Calculated properties

r2SCAN+rVV10 run on (101)-oriented alpha-cristobalite SiO2 with 4.9 Q3 Si-OH surface sites per nm², band of the symmetric N-C stretch of CH3 bonded to N (3 modes per cell) at the reacting site after the step Ge-O-H* + Hf(NMe2)4 → Ge-O-Hf(NMe2)3* + HNMe2 (earlier: GeCl4 binds at O-H and loses Cl as HCl, then H2O replaces the grafted group's Cl with OH, releasing HCl (three times)), simulation cell of 1.6 nm² (remark: the product may have lower forms) finished: mean length of the stretching bonds = 1.453 Å, Cartesian force constant between the bond's two atoms (along the bond) = 20.0 eV/Å², share of the named motion in the band = 63 %
DFT-PBEsol run on otherwise H-covered Si(110), band of the Si-Cl stretch of Cl bonded to Si (mixed with the motion of the slab's own bonds; 3 modes per cell) at the reacting site after the step SiH2Cl2(g) → SiH2Cl* + Cl* (at two bonded surface atoms (bare Si and bare Si)), 1.3 nm² cell (remark: the product may have lower forms) finished: mean length of the stretching bonds = 2.077 Å
rev-vdW-DF2 run on bare β-Si3N4(0001), band of the symmetric C-H stretch of CH3 bonded to N (one mode per cell) at the reacting site after the step SiMe3(NMe2) → SiMe3* + NMe2*, 1.5 nm² cell (remark: the product may have lower forms) finished: mean length of the stretching bonds = 1.107 Å
rev-vdW-DF2 run on Si0.5Ge0.5(100) with each dimer bearing OH at its Si end and H at its Ge end, on alternating sides from dimer to dimer along the row, band of the Ge-H stretch of GeH bonded to Ge and two Si (one mode per cell) at the reacting site before the step O-H* + SiMe3(NMe2) → O-SiMe3* + HNMe2, simulation cell of 1.2 nm² (remark: one random arrangement of the alloy) finished: mean length of the stretching bonds = 1.559 Å